Q: What does transition-state theory on r2SCAN+rVV10 give for the reaction Ru(tmm)(CO)3 → Ru(tmm)(CO)2* + CO (Ru(tmm)(CO)3 = tricarbonyl(trimethylenemethane)ruthenium) on methylated amorphous SiO2 as a model for SiOCH, with 2.8 Si–CH3 nm⁻² and 1.4 OH nm⁻² (1.45 nm² cell, gas at 10 Pa) (remark: this method missed its lab check on sticking probabilities; one patch of a glass that a learned potential made; the slab may have a lower form; with estimated vibrations)?
A: The base-10 logarithm of the Arrhenius A factor for reaction from the adsorbed precursor state in s⁻¹ at 250 °C is 13.0 and the base-10 logarithm of the unimolecular rate constant from the adsorbed state in s⁻¹ at 250 °C is -4.3.